Simulation summary

compound & system & method & remark & Mo 3d5/2 core-level binding energy relative to EF (calibrated against one experimental peak) [eV] & Mo 3d5/2 BE shift from the substrate signal [eV] \\
\hline
bare Mo(110) & surface Mo atom (bonded to 10 Mo, and to O of the adsorbate; 0.2 Å above the adsorbate-free surface's top heavy atom; one of 2 alike) beside intact adsorbed Ti(OMe)4, coverage 0.89 per nm² & PBEsol ΔSCF on r2SCAN+rVV10 geometries & its lab check passed, but had no case like this & 227.94 & 0.05 \\